DFT results

At the r2SCAN+rVV10 level, a neutral Be atom on Ga's site in clean GaN(000-1)-2×2 with Ga adatoms (1.05 nm² cell) (remark: the polar slab has an unscreened field) shows a mean length of the Be atom's bonds to the host (in an adatom's place) of 1.74 Å, a mean Be–host bond length with Be one atomic layer below the topmost layer of 1.78 Å, a mean length of the Be atom's bonds to the host (in the fourth atomic layer) of 1.81 Å and a mean distance from beryllium in the sixth atomic layer to its bonded host neighbours of 1.82 Å.